HISS run on Au2CdSnS4 in I-42m finished: electron effective mass m* = 0.11 mₑ
TASK run on SrCaLi2P2 in P-3m1 finished: electron effective mass m* = 0.52 mₑ